| Compound | Space group | System | Method | Remark | Formation energy E_f [eV] |
|---|---|---|---|---|---|
| 2H delafossite copper gallium oxide | - | neutral vacant Ga site, Ga-rich limit | DFT (r2SCAN) | ends as Cu on Ga's site, 4.5 Å from a vacancy of Cu | 4.36 |
| tetragonal Sr6Bi3O2 | I4/mmm | neutral vacant Sr site, 4e (0, 0, 0.31), Sr-rich environment | r²SCAN+rVV10 | ends as Bi on Sr's site beside a vacancy of Bi | 3.45 |
| Fe5Al8 | I-43m | neutral Fe vacancy, site 12e at 0.36 0 0, Fe-rich | DFT (r2SCAN) | ends as Al on Fe's site beside a vacancy of Al | 0.60 |
| tetragonal Ag2HgGeS4 | I-42m | neutral vacant Hg site, Hg-rich limit | DFT (r2SCAN) | ends as Ag on Hg's site beside a vacancy of Ag | 1.36 |
| LT-zirconium molybdate | - | neutral vacant Zr site, Zr-rich limit | DFT (r2SCAN) | - | 15.06 |
| LN-type zinc metastannate | - | neutral vacant Sn site, Sn-rich limit | DFT (r2SCAN) | - | 10.49 |
| tetragonal SrCa2LaPt | P4/mmm | neutral vacant Ca site, Ca-rich limit | DFT (r2SCAN) | ends as Sr on Ca's site beside a vacancy of Sr | 1.14 |
| rhombohedral CaMg2Ni9 | R-3m | neutral vacant Mg site, Mg-rich limit | DFT (r2SCAN) | ends as Ni on Mg's site, 4.4 Å from a vacancy of Ni | 2.28 |
| Cu2InBS4 | I-4 | neutral B vacancy, B-rich | DFT (r2SCAN) | ends as Cu on B's site beside a vacancy of Cu | 1.49 |
| hexagonal LaCuSn | P63/mmc | neutral vacant Sn site, Sn-rich limit | DFT (r2SCAN) | ends as Cu on Sn's site beside a vacancy of Cu | 2.67 |
| orthorhombic Ru2Si | Pnma | neutral vacant Si site, Si-rich limit | DFT (r2SCAN) | ends as Ru on Si's site beside a vacancy of Ru | 3.17 |
| B11 TiAg | P4/nmm | neutral vacant Ti site, Ti-rich limit | DFT (r2SCAN) | ends as Ag on Ti's site beside a vacancy of Ag | 2.22 |
| hexagonal Co3Si | P63/mmc | neutral vacant Si site, Si-rich limit | DFT (r2SCAN) | ends as Co on Si's site, 4.3 Å from a vacancy of Co | 1.75 |
| orthorhombic Mg2GaPN4 | Pmn21 | neutral vacant Ga site, Ga-rich limit | DFT (r2SCAN) | ends as Mg on Ga's site beside a vacancy of Mg | 6.62 |
| cubic Ti7VN8 | Fm-3m | neutral vacant vanadium site, V-rich limit | DFT (r2SCAN) | ends as Ti on V's site, 4.2 Å from a vacancy of Ti | 1.68 |
| TiTaC2 | P4/mmm | neutral Ta vacancy, Ta-rich | DFT (r2SCAN) | ends as Ti on Ta's site beside a vacancy of Ti | 5.65 |
| hexagonal Sc3MnAl3Si2 | P-62m | neutral vacant Al site, Al-rich limit | DFT (r2SCAN) | ends as Mn on Al's site beside a vacancy of Mn | 1.60 |